| Crystal | Case | Method | Remark | Core-level Hf 4f7/2 binding energy (from the vacuum level of the adsorbate-free surface, calibrated to one measured line) [eV] |
|---|---|---|---|---|
| hydroxylated monoclinic HfO2(001) surface (7.6 bridging OH/nm²) | surface Hf atom (bonded to 6 O, and to N of the adsorbate; 0.9 Å below the adsorbate-free surface's top heavy atom) beside the adsorbed product of the step O-H* + O-Hf(NEtMe)3* → (O)2Hf(NEtMe)2* + HNEtMe (earlier: Hf(NEtMe)4 binds at O-H and loses NEtMe as HNEtMe), 0.95 nm⁻² coverage | HSE06 ΔSCF on r²SCAN+rVV10 geometries | its lab check passed, but had no case like this; its calibration, in a metal, may not carry over; the product may have lower forms; less sure for a transition metal in a compound | 21.34 |